DFT results

[r2SCAN meta-GGA] FePd₆Au₂ (space group C2/m): Fe 3d projected DOS at the Fermi level (states/eV per Fe atom) = 0.49, Pd 4d projected DOS at the Fermi level (states/eV per Pd atom) = 0.58, Au 5d projected DOS at the Fermi level (states/eV per Au atom) = 0.13
[r2SCAN meta-GGA] Ti2Ru5GaB2 (space group P4/mbm): Ti 3d projected DOS at the Fermi level (states/eV per Ti atom) = 0.51, Ru 4d projected DOS at the Fermi level (states/eV per Ru atom) = 0.71, Ga 4s projected DOS at the Fermi level (states/eV per Ga atom) = 0.005, Ga 4p projected DOS at the Fermi level (states/eV per Ga atom) = 0.15, B 2p projected DOS at the Fermi level (states/eV per B atom) = 0.076
[r2SCAN meta-GGA] Ca5InAl2 (space group I4/mcm): Ca 3d projected DOS at the Fermi level (states/eV per Ca atom) = 0.36, In 5s projected DOS at the Fermi level (states/eV per In atom) = 0.008, In 5p projected DOS at the Fermi level (states/eV per In atom) = 0.57, Al 3p projected DOS at the Fermi level (states/eV per Al atom) = 0.81
[r2SCAN meta-GGA] fluorite-type FeSi₂: Fe 3d projected DOS at the Fermi level (states/eV per Fe atom) = 1.53, Si 3p projected DOS at the Fermi level (states/eV per Si atom) = 0.27
[r2SCAN meta-GGA] MnPd₁₅Zn₄ (space group P4/mmm): Mn 3d projected DOS at the Fermi level (states/eV per Mn atom) = 0.24, Pd 4d projected DOS at the Fermi level (states/eV per Pd atom) = 1.07, Zn 3d projected DOS at the Fermi level (states/eV per Zn atom) = 0.016
[r2SCAN meta-GGA] EuMgPd (space group Pnma): Eu 5d projected DOS at the Fermi level (states/eV per Eu atom) = 0.60, Eu 4f projected DOS at the Fermi level (states/eV per Eu atom) = 0.49, Pd 4d projected DOS at the Fermi level (states/eV per Pd atom) = 0.11
[r2SCAN meta-GGA] Sc₂PdS (space group Cmcm): Sc 3d projected DOS at the Fermi level (states/eV per Sc atom) = 0.70, Pd 4d projected DOS at the Fermi level (states/eV per Pd atom) = 0.13, S 3p projected DOS at the Fermi level (states/eV per S atom) = 0.050
[r2SCAN meta-GGA] La₂ScPd₂ (space group P4/mbm): La 5d projected DOS at the Fermi level (states/eV per La atom) = 1.35, La 4f projected DOS at the Fermi level (states/eV per La atom) = 0.14, Sc 3d projected DOS at the Fermi level (states/eV per Sc atom) = 1.55, Pd 4d projected DOS at the Fermi level (states/eV per Pd atom) = 0.13
[r2SCAN meta-GGA] CuAu3GaAl (space group P21/m): Cu 3d projected DOS at the Fermi level (states/eV per Cu atom) = 0.084, Au 5d projected DOS at the Fermi level (states/eV per Au atom) = 0.069, Ga 4s projected DOS at the Fermi level (states/eV per Ga atom) = 0.11, Ga 4p projected DOS at the Fermi level (states/eV per Ga atom) = 0.32, Al 3p projected DOS at the Fermi level (states/eV per Al atom) = 0.27
[r2SCAN meta-GGA] V₅NiPt₄ (space group P4/mmm): V 3d projected DOS at the Fermi level (states/eV per V atom) = 0.96, Ni 3d projected DOS at the Fermi level (states/eV per Ni atom) = 0.69, Pt 5d projected DOS at the Fermi level (states/eV per Pt atom) = 0.19
[r2SCAN+rVV10] VOSe (space group P3m1): V 3d projected DOS at the Fermi level (states/eV per V atom) = 1.38, O 2p projected DOS at the Fermi level (states/eV per O atom) = 0.051, Se 4p projected DOS at the Fermi level (states/eV per Se atom) = 0.39
[r2SCAN meta-GGA] Sr₂Au₄In₂Al (space group I4/mmm): Sr 4d projected DOS at the Fermi level (states/eV per Sr atom) = 0.38, Au 5d projected DOS at the Fermi level (states/eV per Au atom) = 0.057, In 5s projected DOS at the Fermi level (states/eV per In atom) = 0.072, In 5p projected DOS at the Fermi level (states/eV per In atom) = 0.51, Al 3p projected DOS at the Fermi level (states/eV per Al atom) = 0.31
[r2SCAN meta-GGA] Ca₂Mn₂C₃ (space group C2/m): Ca 3d projected DOS at the Fermi level (states/eV per Ca atom) = 0.17, Mn 3d projected DOS at the Fermi level (states/eV per Mn atom) = 0.75, C 2p projected DOS at the Fermi level (states/eV per C atom) = 0.13
[r2SCAN meta-GGA] HfZr₄Zn₃ (space group P4/mmm): Hf 5d projected DOS at the Fermi level (states/eV per Hf atom) = 0.79, Zr 4d projected DOS at the Fermi level (states/eV per Zr atom) = 0.84, Zn 3d projected DOS at the Fermi level (states/eV per Zn atom) = 0.009
[r2SCAN meta-GGA] V2AlN (space group P63/mmc): V 3d projected DOS at the Fermi level (states/eV per V atom) = 0.89, Al 3p projected DOS at the Fermi level (states/eV per Al atom) = 0.075, N 2p projected DOS at the Fermi level (states/eV per N atom) = 0.078
[r2SCAN meta-GGA] Nb₂RhTe₄ (space group C2/m): Rh 4d projected DOS at the Fermi level (states/eV per Rh atom) = 0.74, Nb 4d projected DOS at the Fermi level (states/eV per Nb atom) = 0.73, Te 5s projected DOS at the Fermi level (states/eV per Te atom) = 0.030, Te 5p projected DOS at the Fermi level (states/eV per Te atom) = 0.18
[r2SCAN meta-GGA] Zr₄IrN₂ (space group Cmcm): Zr 4d projected DOS at the Fermi level (states/eV per Zr atom) = 0.47, Ir 5d projected DOS at the Fermi level (states/eV per Ir atom) = 0.52, N 2p projected DOS at the Fermi level (states/eV per N atom) = 0.072
[r2SCAN meta-GGA] Ag₈Ga₂Al (space group C2/m): Ag 4d projected DOS at the Fermi level (states/eV per Ag atom) = 0.052, Ga 4s projected DOS at the Fermi level (states/eV per Ga atom) = 0.087, Ga 4p projected DOS at the Fermi level (states/eV per Ga atom) = 0.46, Al 3p projected DOS at the Fermi level (states/eV per Al atom) = 0.54
[r2SCAN meta-GGA] Ca₃CuAl₃Ge₂ (space group P-62m): Ca 3d projected DOS at the Fermi level (states/eV per Ca atom) = 0.12, Cu 3d projected DOS at the Fermi level (states/eV per Cu atom) = 0.086, Al 3p projected DOS at the Fermi level (states/eV per Al atom) = 0.16, Ge 4s projected DOS at the Fermi level (states/eV per Ge atom) = 0.035, Ge 4p projected DOS at the Fermi level (states/eV per Ge atom) = 0.18
[r2SCAN meta-GGA] CaRh₅As₂ (space group Immm): Ca 3d projected DOS at the Fermi level (states/eV per Ca atom) = 0.17, Rh 4d projected DOS at the Fermi level (states/eV per Rh atom) = 0.69, As 4s projected DOS at the Fermi level (states/eV per As atom) = 0.056, As 4p projected DOS at the Fermi level (states/eV per As atom) = 0.23
[r2SCAN meta-GGA] Au2Al (space group Pnma): Au 5d projected DOS at the Fermi level (states/eV per Au atom) = 0.047, Al 3p projected DOS at the Fermi level (states/eV per Al atom) = 0.20
[r2SCAN meta-GGA] Zr₆FeP₂ (space group P-62m): Zr 4d projected DOS at the Fermi level (states/eV per Zr atom) = 0.74, Fe 3d projected DOS at the Fermi level (states/eV per Fe atom) = 0.77, P 3p projected DOS at the Fermi level (states/eV per P atom) = 0.076
[r2SCAN meta-GGA] Ba2PdAu3Al4 (space group P-4m2): Ba 5d projected DOS at the Fermi level (states/eV per Ba atom) = 0.67, Pd 4d projected DOS at the Fermi level (states/eV per Pd atom) = 0.20, Au 5d projected DOS at the Fermi level (states/eV per Au atom) = 0.098, Al 3p projected DOS at the Fermi level (states/eV per Al atom) = 0.71
[r2SCAN meta-GGA] YbHg (space group Pm-3m): Yb 5d projected DOS at the Fermi level (states/eV per Yb atom) = 0.60, Yb 4f projected DOS at the Fermi level (states/eV per Yb atom) = 0.90, Hg 5d projected DOS at the Fermi level (states/eV per Hg atom) = 0.015
[r2SCAN meta-GGA] Sc₂IrGa₃ (space group P6₃/mmc): Sc 3d projected DOS at the Fermi level (states/eV per Sc atom) = 0.31, Ir 5d projected DOS at the Fermi level (states/eV per Ir atom) = 0.041, Ga 4s projected DOS at the Fermi level (states/eV per Ga atom) = 0.007, Ga 4p projected DOS at the Fermi level (states/eV per Ga atom) = 0.046
[r2SCAN+U] Sr₄Nb₃VO₁₂ (space group Im-3m): Sr 4d projected DOS at the Fermi level (states/eV per Sr atom) = 0.024, Nb 4d projected DOS at the Fermi level (states/eV per Nb atom) = 0.69, V 3d projected DOS at the Fermi level (states/eV per V atom) = 0.10, O 2p projected DOS at the Fermi level (states/eV per O atom) = 0.036
[r2SCAN meta-GGA] Pd6ZnBi (space group P4/mmm): Pd 4d projected DOS at the Fermi level (states/eV per Pd atom) = 0.79, Zn 3d projected DOS at the Fermi level (states/eV per Zn atom) = 0.009, Bi 6s projected DOS at the Fermi level (states/eV per Bi atom) = 0.028, Bi 6p projected DOS at the Fermi level (states/eV per Bi atom) = 0.26
[r2SCAN meta-GGA] Gd₅Ge₃C (space group P6₃/mcm): Gd 5d projected DOS at the Fermi level (states/eV per Gd atom) = 0.59, Gd 4f projected DOS at the Fermi level (states/eV per Gd atom) = 0.040, Ge 4s projected DOS at the Fermi level (states/eV per Ge atom) = 0.008, Ge 4p projected DOS at the Fermi level (states/eV per Ge atom) = 0.60, C 2p projected DOS at the Fermi level (states/eV per C atom) = 0.50
[r2SCAN+rVV10] CaRhB (space group P4/nmm): Ca 3d projected DOS at the Fermi level (states/eV per Ca atom) = 0.17, Rh 4d projected DOS at the Fermi level (states/eV per Rh atom) = 0.11, B 2p projected DOS at the Fermi level (states/eV per B atom) = 0.13
[r2SCAN meta-GGA] Ni15CuZn4 (space group P4/mmm): Ni 3d projected DOS at the Fermi level (states/eV per Ni atom) = 0.71, Cu 3d projected DOS at the Fermi level (states/eV per Cu atom) = 0.29, Zn 3d projected DOS at the Fermi level (states/eV per Zn atom) = 0.023
[r2SCAN meta-GGA] Ba₂MgNbO₆ (space group Fm-3m): Ba 5d projected DOS at the Fermi level (states/eV per Ba atom) = 0.039, Nb 4d projected DOS at the Fermi level (states/eV per Nb atom) = 0.017, O 2p projected DOS at the Fermi level (states/eV per O atom) = 0.73
[r2SCAN meta-GGA] Ba₂Fe₄CP₃ (space group Amm2): Ba 5d projected DOS at the Fermi level (states/eV per Ba atom) = 0.18, Fe 3d projected DOS at the Fermi level (states/eV per Fe atom) = 0.55, C 2p projected DOS at the Fermi level (states/eV per C atom) = 0.13, P 3p projected DOS at the Fermi level (states/eV per P atom) = 0.12